RbSr2O6I (R-3), Br substituting for I, 1 in 4; r2SCAN+D3(BJ)-ATM (remark: doubtful: it includes the strain energy of another functional's geometry); substitution energy E_sub 4.8 eV